DFT results

Calculations on Zn₃HgSSe₃ (space group #156) with LAK yield a computed band gap of 0.96 eV.
Calculations on SnScTe₃ (space group #162) with GW (G₀W₀@r2SCAN) yield a computed band gap of 1.14 eV.